Simulation summary

Task: estimate the PBEsol result for adsorbed F* on the (111) facet of Cu in Fm-3m, #225 (unreconstructed, with the A step (close-packed, with a square microfacet), on the vicinal (557) surface with terraces 12.4 Å wide, one F per 7.6 Å of step, with F at the step, bonded to 2 Cu of the step's edge) (remark: not checked against measurements).
Answer: ΔE vs. lowest-energy terrace site -0.39 eV